a-Te61Ge39
functional: r2SCAN+rVV10
remark: a learned potential made the glass
gravimetric density: 5.524 g/cm3
Young's modulus of elasticity: 26.4 GPa
average bond length d_avg: 2.708 angstrom
formation energy: 0.0580 eV per atom

a-S52.8Ge22Se13.2Si7Sb5
functional: a learned potential
specific mass: 2.802 g/cm3
number density: 32.83 atoms/nm³
mean coordination number (MCN): 2.637

a-Se60Ge35As5
functional: r2SCAN+rVV10
remark: a learned potential made the glass
gravimetric density: 4.311 g/cm3
Young's modulus of elasticity: 18.3 GPa
average CN: 2.73
average bond length d_avg: 2.401 angstrom
formation energy: -0.172 eV per atom

a-Al2O3-B2O3-MgO (molar ratio 58.5:30.2:11.3)
functional: r2SCAN+rVV10
remark: a learned potential made the glass
gravimetric density: 2.781 g/cm3
Young's modulus of elasticity: 113 GPa
mean number of nearest neighbours around a cation: 4.14
average bond length d_avg: 1.718 angstrom
formation energy: -2.98 eV per atom

a-Zr0.38Al0.37Y0.25O1.13N0.38
functional: r2SCAN+rVV10
remark: a learned potential made the glass
gravimetric density: 4.696 g/cm3
Young's modulus of elasticity: 138 GPa
mean number of nearest neighbours around a cation: 5.45
average bond length d_avg: 2.103 angstrom
formation energy: -3.02 eV per atom

amorphous Al2O3/Ta2O5-doped ZrO2 (4.9 mol% Al2O3 and 3.8 mol% Ta2O5)
functional: r2SCAN+rVV10
remark: a learned potential made the glass
gravimetric density: 5.569 g/cm3
Young's modulus of elasticity: 144 GPa
mean number of nearest neighbours around a cation: 6.42
average bond length d_avg: 2.107 angstrom
formation energy: -3.58 eV per atom

amorphous Ta53Ba47 oxide
functional: r2SCAN+rVV10
remark: a learned potential made the glass
gravimetric density: 6.632 g/cm3
Young's modulus of elasticity: 51.0 GPa
mean number of nearest neighbours around a cation: 6.53
average bond length d_avg: 2.425 angstrom
formation energy: -3.22 eV per atom

amorphous Zn80Sn12In8 oxide
functional: r2SCAN+rVV10
remark: a learned potential made the glass
gravimetric density: 5.891 g/cm3
Young's modulus of elasticity: 102 GPa
mean number of nearest neighbours around a cation: 4.47
average bond length d_avg: 2.015 angstrom
formation energy: -1.60 eV per atom

amorphous Sn54In17Zn17Ga12 oxide
functional: r2SCAN+rVV10
remark: a learned potential made the glass
gravimetric density: 6.450 g/cm3
Young's modulus of elasticity: 123 GPa
mean number of nearest neighbours around a cation: 5.50
average bond length d_avg: 2.058 angstrom
formation energy: -1.76 eV per atom

a-As49Se43In8
functional: r2SCAN+rVV10
remark: a learned potential made the glass
gravimetric density: 4.765 g/cm3
Young's modulus of elasticity: 20.4 GPa
average CN: 2.78
average bond length d_avg: 2.507 angstrom
formation energy: -0.0868 eV per atom

a-ZnO-SiO2-SnO2-In2O3 (molar ratio 64.6:18.8:12.5:4.2)
functional: r2SCAN+rVV10
remark: a learned potential made the glass
gravimetric density: 5.288 g/cm3
Young's modulus of elasticity: 97.2 GPa
mean number of nearest neighbours around a cation: 4.57
average bond length d_avg: 1.964 angstrom
formation energy: -1.95 eV per atom

amorphous SiO2-doped ZrO2 (10 mol% SiO2)
functional: r2SCAN+rVV10
remark: a learned potential made the glass
gravimetric density: 5.128 g/cm3
Young's modulus of elasticity: 127 GPa
mean number of nearest neighbours around a cation: 6.21
average bond length d_avg: 2.096 angstrom
formation energy: -3.57 eV per atom

a-SnO2-ZnO-GeO2 (molar ratio 40:40:20)
functional: r2SCAN+rVV10
remark: a learned potential made the glass
gravimetric density: 5.762 g/cm3
Young's modulus of elasticity: 107 GPa
mean number of nearest neighbours around a cation: 4.98
average bond length d_avg: 1.989 angstrom
formation energy: -1.69 eV per atom

a-Si0.69Zr0.21Y0.1O0.58N0.91
functional: r2SCAN+rVV10
remark: a learned potential made the glass
gravimetric density: 3.738 g/cm3
Young's modulus of elasticity: 163 GPa
mean number of nearest neighbours around a cation: 4.61
average bond length d_avg: 1.923 angstrom
formation energy: -1.97 eV per atom

amorphous Si77B23 oxynitride with 55% N
functional: r2SCAN+rVV10
remark: a learned potential made the glass
gravimetric density: 2.539 g/cm3
Young's modulus of elasticity: 144 GPa
mean number of nearest neighbours around a cation: 3.74
average bond length d_avg: 1.648 angstrom
formation energy: -1.72 eV per atom

a-In2O3-ZnO-ZrO2 (molar ratio 30.7:39.2:30.1)
functional: r2SCAN+rVV10
remark: a learned potential made the glass
gravimetric density: 6.138 g/cm3
Young's modulus of elasticity: 103 GPa
mean number of nearest neighbours around a cation: 5.32
average bond length d_avg: 2.107 angstrom
formation energy: -2.22 eV per atom

a-Hf0.55Zr0.33Si0.12O1.45N0.36
functional: r2SCAN+rVV10
remark: a learned potential made the glass
gravimetric density: 7.514 g/cm3
Young's modulus of elasticity: 140 GPa
mean number of nearest neighbours around a cation: 5.89
average bond length d_avg: 2.092 angstrom
formation energy: -3.17 eV per atom

a-In0.47Zn0.31Ga0.22O1.345
functional: r2SCAN+rVV10
remark: a learned potential made the glass
gravimetric density: 6.171 g/cm3
Young's modulus of elasticity: 106 GPa
mean number of nearest neighbours around a cation: 4.95
average bond length d_avg: 2.060 angstrom
formation energy: -1.76 eV per atom

a-SiO2-Li2O-Al2O3 (molar ratio 70.1:19.5:10.4)
functional: r2SCAN+rVV10
remark: a learned potential made the glass
gravimetric density: 2.393 g/cm3
Young's modulus of elasticity: 72.6 GPa
mean number of nearest neighbours around a cation: 3.92
average bond length d_avg: 1.754 angstrom
formation energy: -2.92 eV per atom

amorphous La68Si32 oxide
functional: r2SCAN+rVV10
remark: a learned potential made the glass
gravimetric density: 5.330 g/cm3
Young's modulus of elasticity: 76.2 GPa
mean number of nearest neighbours around a cation: 6.09
average bond length d_avg: 2.326 angstrom
formation energy: -3.55 eV per atom

a-Se59Te20Ge13In8
functional: r2SCAN+rVV10
remark: a learned potential made the glass
gravimetric density: 4.831 g/cm3
Young's modulus of elasticity: 18.2 GPa
average CN: 2.54
average bond length d_avg: 2.523 angstrom
formation energy: -0.152 eV per atom

amorphous Ga50Sn50 oxide
functional: r2SCAN+rVV10
remark: a learned potential made the glass
gravimetric density: 6.061 g/cm3
Young's modulus of elasticity: 133 GPa
mean number of nearest neighbours around a cation: 5.34
average bond length d_avg: 1.997 angstrom
formation energy: -1.85 eV per atom

a-S76Ga19Te5
functional: r2SCAN+rVV10
remark: a learned potential made the glass
gravimetric density: 2.898 g/cm3
Young's modulus of elasticity: 20.4 GPa
average bond length d_avg: 2.239 angstrom
formation energy: -0.231 eV per atom

amorphous GeO2-doped HfO2 (7 mol% GeO2)
functional: r2SCAN+rVV10
remark: a learned potential made the glass
gravimetric density: 8.997 g/cm3
Young's modulus of elasticity: 133 GPa
mean number of nearest neighbours around a cation: 6.16
average bond length d_avg: 2.086 angstrom
formation energy: -3.58 eV per atom

a-Se95Ge5
functional: r2SCAN+rVV10
remark: a learned potential made the glass
gravimetric density: 4.189 g/cm3
Young's modulus of elasticity: 11.6 GPa
average CN: 2.10
formation energy: 0.0504 eV per atom

amorphous Hf71La17Al12 oxynitride with 40% N
functional: r2SCAN+rVV10
remark: a learned potential made the glass
gravimetric density: 8.558 g/cm3
Young's modulus of elasticity: 138 GPa
mean number of nearest neighbours around a cation: 5.77
average bond length d_avg: 2.180 angstrom
formation energy: -2.84 eV per atom

amorphous Ti60Ta20Zr20
functional: r2SCAN
remark: a learned potential made the glass
gravimetric density: 7.380 g/cm3
average CN: 12.2
average bond length d_avg: 2.976 angstrom
formation energy: 0.154 eV per atom

a-HfO2-Al2O3-La2O3 (molar ratio 63.9:27.2:8.8)
functional: r2SCAN+rVV10
remark: a learned potential made the glass
gravimetric density: 6.841 g/cm3
Young's modulus of elasticity: 132 GPa
mean number of nearest neighbours around a cation: 5.75
average bond length d_avg: 2.078 angstrom
formation energy: -3.55 eV per atom

a-Te44.3S37.7Sb18
functional: a learned potential
specific mass: 4.856 g/cm3
number density: 32.31 atoms/nm³
mean coordination number (MCN): 2.458

a-Te40As26Ge20P14
functional: r2SCAN+rVV10
remark: a learned potential made the glass
gravimetric density: 4.988 g/cm3
Young's modulus of elasticity: 26.2 GPa
average CN: 2.86
average bond length d_avg: 2.549 angstrom
formation energy: 0.102 eV per atom

a-In2O3-SnO2-WO3-SiO2 (molar ratio 23.5:42:22.2:12.3)
functional: r2SCAN+rVV10
remark: a learned potential made the glass
gravimetric density: 6.338 g/cm3
Young's modulus of elasticity: 93.8 GPa
mean number of nearest neighbours around a cation: 5.48
average bond length d_avg: 2.031 angstrom
formation energy: -1.99 eV per atom

a-SnO2-ZnO-Al2O3-Ga2O3 (molar ratio 63:26.5:6.1:4.4)
functional: r2SCAN+rVV10
remark: a learned potential made the glass
gravimetric density: 6.084 g/cm3
Young's modulus of elasticity: 126 GPa
mean number of nearest neighbours around a cation: 5.28
average bond length d_avg: 2.018 angstrom
formation energy: -1.88 eV per atom